Simulation summary

CuIn2PSe2 (No. 119); SevenNet-0 (machine-learned potential); elastic constant C44: 25.02 GPa; Poisson's ratio (Hill average): 0.325; longitudinal speed of sound in a polycrystal: 3.951 km/s; transverse speed of sound in a polycrystal: 2.011 km/s; elastic Debye temperature: 227.4 K
(11-20)-oriented SrAgBi surface (No. 166), thickness t = 5.0 Å; hybrid DFT (HSE06) (remark: doubtful: it includes the strain energy of another functional's geometry); surface energy: 0.5 J/m²